DFT results

Q: What does ωB97M-V//ωB97X-D3(BJ) give for the gas-phase dissociation SnCl2(NMe3)⁺ → SnCl2⁺ + NMe3 (remark: not checked against measurements)?
A: The energy change on dissociation at 0 K is 2.76 eV.

Q: What does ωB97M-V//ωB97X-D3(BJ) give for the gas-phase dissociation IrCp(C4H6)⁻ (rearranged) → IrCp⁻ + 1,3-C4H6 (ligand: butadiene) (remark: not checked against measurements; the ion is at best metastable)?
A: The energy change on dissociation at 0 K is 2.87 eV.

Q: What does ωB97M-V//ωB97X-D3(BJ) give for the gas-phase dissociation Se(OMe)⁻ → Se + OCH3⁻ (remark: not checked against measurements)?
A: The energy change on dissociation at 0 K is 2.68 eV.

Task: estimate the ωB97M-V//ωB97X-D3(BJ) result for the gas-phase dissociation CH2CHO⁻ → CH2=C=O + H⁻ (parent molecule: vinoxy radical) (remark: not checked against measurements).
Answer: energy change on dissociation at 0 K 2.50 eV

Task: estimate the ωB97M-V//ωB97X-D3(BJ) result for the SbOCl⁺ + Cl dissociation channel of the isolated, rearranged SbOCl₂⁺ ion (remark: not checked against measurements).
Answer: energy change on dissociation at 0 K 2.43 eV

Task: estimate the ωB97M-V//ωB97X-D3(BJ) result for the H⁻ + RhCl₂ dissociation channel of isolated RhHCl₂⁻ (remark: not checked against measurements).
Answer: energy change on dissociation at 0 K 5.07 eV

Task: estimate the ωB97M-V//ωB97X-D3(BJ) result for Br loss from MoBr₂(CO)⁺ to give MoBr(CO)⁺ in the gas phase (remark: not checked against measurements).
Answer: energy change on dissociation at 0 K 2.71 eV

Task: estimate the ωB97M-V//ωB97X-D3(BJ) result for HNSi⁺ → H⁺ + SiN in the gas phase (parent molecule: iminosilylene) (remark: not checked against measurements).
Answer: energy change on dissociation at 0 K 8.89 eV

Task: estimate the ωB97M-V//ωB97X-D3(BJ) result for the gas-phase dissociation AlCl2(dmp)⁺ → AlCl(dmp) + Cl⁺ (dmp: 3-dimethylaminopropyl) (remark: not checked against measurements).
Answer: energy change on dissociation at 0 K 10.15 eV

Q: What does ωB97M-V//ωB97X-D3(BJ) give for the reaction PN⁺(g) → P(g) + N⁺(g) (parent molecule: phosphorus mononitride) (remark: not checked against measurements)?
A: The energy change on dissociation at 0 K is 8.95 eV.

Q: What does ωB97M-V//ωB97X-D3(BJ) give for the gas-phase dissociation BCl2(NMe3)⁺ → BCl2⁺ + NMe3 (remark: not checked against measurements)?
A: The energy change on dissociation at 0 K is 3.61 eV.

Task: estimate the ωB97M-V//ωB97X-D3(BJ) result for the gas-phase dissociation TeHBr⁻ → TeH + Br⁻ (remark: not checked against measurements).
Answer: energy change on dissociation at 0 K 0.55 eV